According to r²SCAN+rVV10, the PbNaRbO$_3$ (10$\bar{1}$) surface (space group #15) has a specific surface energy of 0.65 J/m².